Computed values

| Crystal | Case | Functional | Remark | Result |
|---|---|---|---|---|
| O vacancy holding two H in amorphous In-Ga-Zn oxide (In:Ga:Zn = 1:4:1) | per-site values, averaged | HSE06 (relaxed in HSE06) | a learned potential made the glass; not checked against measurements | vacancy-filling energy per H relative to H₂ gas, with charge 0 empty and 0 filled and the Fermi energy at the conduction-band minimum (negative if favorable) 0.16 eV; vacancy-filling energy per H relative to H₂ gas, with charge +2 empty and 0 filled and the Fermi energy at the conduction-band minimum (negative if favorable) -0.14 eV |
| single H atom trapped in an O vacancy in amorphous InGaZnO₄, cooled at 270 K/ps | mean over 3 sites with 2 In + 1 Ga + 1 Zn around the site | HSE06 hybrid DFT | a learned potential made the glass; not checked against measurements | vacancy-filling energy per H relative to H₂ gas, with charge 0 empty and +1 filled and the Fermi energy at the conduction-band minimum (negative if favorable) -0.32 eV; vacancy-filling energy per H relative to H₂ gas, with charge +2 empty and +1 filled and the Fermi energy at the conduction-band minimum (negative if favorable) -0.40 eV |
| O vacancy occupied by a single H atom in a-In₂O₃ | per-site values, averaged | DD-PBE0 | a learned potential made the glass; not checked against measurements | vacancy-filling energy per H relative to H₂ gas, with charge 0 empty and +1 filled and the Fermi energy at the conduction-band minimum (negative if favorable) -0.48 eV; vacancy-filling energy per H relative to H₂ gas, with charge +2 empty and +1 filled and the Fermi energy at the conduction-band minimum (negative if favorable) -0.03 eV |
| V_O+2H complex in a-InGaO (In:Ga = 2:1) | per-site values, averaged | HSE06 (relaxed in HSE06) | a learned potential made the glass; not checked against measurements; only 4 of 8 sites gave a value | vacancy-filling energy per H relative to H₂ gas, with charge 0 empty and 0 filled and the Fermi energy at the conduction-band minimum (negative if favorable) 0.16 eV |
| O vacancy with one H inside, in amorphous InGaO (cation ratio In:Ga = 1:5) | mean over the 9 sites having 1 In and 2 Ga as neighbours | HSE06 hybrid DFT | a learned potential made the glass; not checked against measurements | vacancy-filling energy per H relative to H₂ gas, with charge 0 empty and +1 filled and the Fermi energy at the conduction-band minimum (negative if favorable) 0.07 eV |
| O vacancy holding two H in amorphous In-Ga-Zn oxide (In:Ga:Zn = 1:1:2) | per-site values, averaged | HSE06 hybrid DFT | a learned potential made the glass; not checked against measurements | vacancy-filling energy per H relative to H₂ gas, with charge 0 empty and 0 filled and the Fermi energy at the conduction-band minimum (negative if favorable) 0.15 eV; vacancy-filling energy per H relative to H₂ gas, with charge +2 empty and 0 filled and the Fermi energy at the conduction-band minimum (negative if favorable) -0.16 eV |
| O vacancy with one H inside, in amorphous GaZnO (cation ratio Ga:Zn = 2:1) | mean over the 11 sites having 2 Ga and 1 Zn as neighbours | HSE06 hybrid DFT | a learned potential made the glass; not checked against measurements | vacancy-filling energy per H relative to H₂ gas, with charge 0 empty and +1 filled and the Fermi energy at the conduction-band minimum (negative if favorable) 0.09 eV |
| an O vacancy holding one H in amorphous In-Zn oxide (In:Zn = 2:1) | mean over sites | HSE06 hybrid DFT | a learned potential made the glass; not checked against measurements | vacancy-filling energy per H relative to H₂ gas, with charge 0 empty and +1 filled and the Fermi energy at the conduction-band minimum (negative if favorable) -0.65 eV; vacancy-filling energy per H relative to H₂ gas, with charge +2 empty and +1 filled and the Fermi energy at the conduction-band minimum (negative if favorable) 0.13 eV |
| O vacancy with one H inside, in amorphous GaZnO (cation ratio Ga:Zn = 5:1) | average over 13 sites with 3 Ga around the site | HSE06 hybrid DFT | a learned potential made the glass; not checked against measurements | vacancy-filling energy per H relative to H₂ gas, with charge +2 empty and +1 filled and the Fermi energy at the conduction-band minimum (negative if favorable) -1.07 eV |
| V_O+2H complex in a-GaZnO (Ga:Zn = 1:1) | per-site values, averaged | DD-PBE0 | a learned potential made the glass; not checked against measurements | vacancy-filling energy per H relative to H₂ gas, with charge 0 empty and 0 filled and the Fermi energy at the conduction-band minimum (negative if favorable) 0.07 eV; vacancy-filling energy per H relative to H₂ gas, with charge +2 empty and 0 filled and the Fermi energy at the conduction-band minimum (negative if favorable) -1.08 eV |